Computed values

We ran DFT-r2SCAN on the Hf-Ni compound HfNi7 (P-6m2) and found that its density is 10.54 g/cc, its mean distance to the closest neighbouring atom is 2.472 angstrom, its cell parameter a is 5.100 angstrom, its lattice constant c is 4.122 angstrom and its ⟨dNN⟩ (Hf site, 12-fold coordination) is 2.569 angstrom.
When In4Se3 (R-3m) is calculated with DFT-r2SCAN, the density is 6.280 g/cc, the mean distance to the closest neighbouring atom is 2.891 angstrom, the cell parameter a is 4.128 angstrom, the lattice constant c is 37.42 angstrom and the In-site bond distance averaged over the first neighbor shell is 2.948 angstrom.
When Zr2TeSe (P-1) is calculated with DFT-r2SCAN, the density is 7.214 g/cc, the mean distance to the closest neighbouring atom is 2.788 angstrom, the cell parameter a is 3.684 angstrom, the lattice constant b is 6.489 angstrom and the lattice constant c is 8.357 angstrom.
When Ga6BP6Sb (R3m) is calculated with DFT-r2SCAN, the density is 4.342 g/cc, the mean distance to the closest neighbouring atom is 2.299 angstrom, the cell parameter a is 3.838 angstrom, the lattice constant c is 66.25 angstrom and the ⟨dNN⟩ (B site, 4-fold coordination) is 2.209 angstrom.
When ordered CuGa0.5Al0.5TeSe (C2) is calculated with DFT-r2SCAN, the density is 5.396 g/cc, the mean distance to the closest neighbouring atom is 2.473 angstrom, the cell parameter a is 8.248 angstrom, the lattice constant b is 11.52 angstrom, the lattice constant c is 5.827 angstrom and the lattice angle β of the conventional cell is 134.9 °.
When the V-Mo-Pd compound VMoPd8 (P4/m) is calculated with DFT-r2SCAN, the density is 11.34 g/cc, the mean distance to the closest neighbouring atom is 2.705 angstrom, the cell parameter a is 6.200 angstrom, the lattice constant c is 3.804 angstrom and the ⟨dNN⟩ (Pd site, 12-fold coordination) is 2.748 angstrom.
When ZrNbFe2Ir2Ga2 (P-4m2) is calculated with DFT-PBEsol, the density is 11.90 g/cc, the mean distance to the closest neighbouring atom is 2.627 angstrom, the cell parameter a is 4.222 angstrom, the lattice constant c is 6.413 angstrom and the ⟨dNN⟩ (Nb site, 8-fold coordination) is 2.613 angstrom.
When Li2NbVS4 (lithium niobium vanadium sulfide) (P-6m2) is calculated with DFT-PBEsol, the density is 4.045 g/cc, the mean distance to the closest neighbouring atom is 2.440 angstrom, the cell parameter a is 3.268 angstrom, the lattice constant c is 12.69 angstrom and the ⟨dNN⟩ (S site, 6-fold coordination) is 2.466 angstrom.
We ran DFT-HSE06 on HfSiGe2O8 (P-1) (P-1 order with 50% unlike pairs) and found that its density is 6.895 g/cc, its mean distance to the closest neighbouring atom is 1.839 angstrom, its cell parameter a is 5.850 angstrom, its lattice constant b is 6.919 angstrom and its lattice constant c is 6.932 angstrom.
When NiAuAgSn2 (P3m1) is calculated with DFT-PBEsol, the density is 10.55 g/cc, the mean distance to the closest neighbouring atom is 2.670 angstrom, the cell parameter a is 4.411 angstrom, the lattice constant c is 5.617 angstrom and the ⟨dNN⟩ (Ni site, 11-fold coordination) is 2.824 angstrom.
When InAl2As3 (indium aluminum arsenide) (Cm) (Imm2 order) is calculated with DFT-HSE06, the density is 4.443 g/cc and the mean distance to the closest neighbouring atom is 2.480 angstrom.
When the La-Zn-Sn compound La3Zn4Sn2 (C2/m) is calculated with DFT-r2SCAN, the density is 6.659 g/cc, the mean distance to the closest neighbouring atom is 2.797 angstrom, the cell parameter a is 11.68 angstrom, the lattice constant b is 4.562 angstrom, the lattice constant c is 8.917 angstrom and the lattice angle β of the conventional cell is 105.9 °.
When AlCuSSe (C2/m) is calculated with DFT-r2SCAN, the density is 4.598 g/cc, the mean distance to the closest neighbouring atom is 2.337 angstrom, the cell parameter a is 13.88 angstrom, the lattice constant b is 3.621 angstrom, the lattice constant c is 6.266 angstrom and the lattice angle β of the conventional cell is 112.4 °.
When Nb2Ge (niobium germanide) (I4/mmm) is calculated with DFT-r2SCAN, the density is 8.375 g/cc, the mean distance to the closest neighbouring atom is 2.823 angstrom, the cell parameter a is 3.439 angstrom, the lattice constant c is 8.663 angstrom and the ⟨dNN⟩ (Ge site, 10-fold coordination) is 2.838 angstrom.
We ran DFT-r2SCAN on Sc3TiAl2O9 (scandium titanium aluminum oxide) (P-3m1) and found that its density is 4.137 g/cc, its mean distance to the closest neighbouring atom is 1.926 angstrom, its cell parameter a is 5.198 angstrom, its lattice constant c is 6.530 angstrom and its ⟨dNN⟩ (Sc site, 12-fold coordination) is 2.608 angstrom.
When the Nb-V-Cr-Co compound Nb3VCr2Co2 (Cmcm) is calculated with DFT-r2SCAN, the density is 8.351 g/cc, the mean distance to the closest neighbouring atom is 2.564 angstrom, the cell parameter a is 6.203 angstrom, the lattice constant b is 11.82 angstrom and the lattice constant c is 5.981 angstrom.